DFT results

Calculations on a surface Cu atom (bonded to H and 9 Cu, and to Si of the adsorbate; 0.1 Å above the adsorbate-free surface's top heavy atom; one of 2 alike) beside the adsorbed product of the step SiH4 → SiH3* + H* on pristine copper (111) substrate (adsorption density 1.14 nm⁻²) with RPBE ΔSCF on r2SCAN+rVV10 geometries (remark: its lab check passed, but had no case like this; the product may have lower forms) yield a core-level Cu 2p3/2 binding energy (from the Fermi level, calibrated to one measured line) of 932.93 eV and a core-level Cu 2p3/2 binding-energy shift (relative to the substrate's own line) of 0.12 eV.